Simulation summary

According to PBEsol ΔSCF on HSE06 geometries, a Zr atom (bonded to 6 O at 2.00 to 2.40 Å and 1 Al at 3.20 Å; 2.0 Å from the defect's centre; 0.4 Å into the amorphous ZrO2 from the interface) at an O vacancy (charge +1; spin moment 1 μB; 0.5 Å into the amorphous Al2O3 from the interface) in a stack of amorphous ZrO2 film on amorphous Al2O3 (remark: atoms' shifts narrowly missed their lab check; one small model of the interface; the mean of any spin-split line) has a ΔBE(Zr 3d) vs. the interior mean of defect-free amorphous ZrO2 of 0.16 eV.
According to HSE06 ΔSCF on r²SCAN geometries, the gallium–vacancy complex (GaZr–VO) in monoclinic ZrO2 in P21/c, #14 (charge -3, on the O site with 3 Zr at 2.05 to 2.16 Å, atom: Zr with 6 O at 2.08 to 2.24 Å and 1 Ga at 2.75 Å, 2.1 Å from the defect) (remark: such values missed their lab check, which had only other elements) has a Zr 3d binding energy shift with respect to the pristine bulk of -2.37 eV.
According to PBEsol ΔSCF on r²SCAN geometries, F on O's site next to Zr on Al's site in alpha-Al2O3 in R-3c (charge -2, atom: Zr with 5 O at 2.10 to 2.47 Å, 1 F at 2.20 Å and 1 Al at 2.60 Å, part of the defect) (remark: such values missed their lab check, which had only other elements) has a Zr 3d core-level shift with respect to Zr_Al in the +1 charge state of -4.46 eV.
At the HSE06 ΔSCF level, a Zr atom (bonded to 5 O at 1.94 to 2.16 Å; 2.0 Å from the defect's centre; 1.3 Å into the amorphous Hf0.5Zr0.5O2 from the interface) at an O vacancy (charge +2; 0.3 Å into the amorphous Hf0.5Zr0.5O2 from the interface) in a stack of amorphous Hf0.5Zr0.5O2 film on amorphous SiO2 (remark: atoms' shifts narrowly missed their lab check; one small model of the interface; includes a wider rearrangement of the stack; atoms move off their sites) shows a ΔBE (Zr 3d, same atom, with defect minus without) of 1.08 eV.